First-principles data

| Formula | Case | Method | Remark | ν̃_harm [cm-1] |
|---|---|---|---|---|
| hydroxylated α-cristobalite SiO2(101) (single silanols, 4.9 OH/nm²) | loss peak (mostly the antisymmetric Si-O stretch of O bonded to two Si) in the infrared difference spectrum (after less before, reacting groups only, field normal to the surface, 20 cm-1 line width) of the step Si-O-H* + HfCl4 → Si-O-HfCl3* + HCl (earlier: SiCl4 binds at O-H and loses Cl as HCl, then H2O replaces the grafted group's Cl with OH, releasing HCl (three times)), 1.6 nm² surface cell | r²SCAN+rVV10 | such values missed their lab check in r2SCAN+rVV10; the product may have lower forms | 1197 |